Calculated properties

r2SCAN+D3(BJ) run on Na2 S3 Se1 Sn1 Zn1 (space group Cm) (remark: doubtful: it includes the strain energy of another functional's geometry) finished: enthalpy of mixing ΔH_mix from the I-42m end members Na2ZnSnS4 and Na2ZnSnSe4 = 2.205 meV atom⁻¹
N12-SX run on Na2 S2 Se2 Sn1 Zn1 (space group C2) (remark: doubtful: it includes the strain energy of another functional's geometry) finished: enthalpy of mixing ΔH_mix from the I-42m end members Na2ZnSnS4 and Na2ZnSnSe4 = 3.082 meV atom⁻¹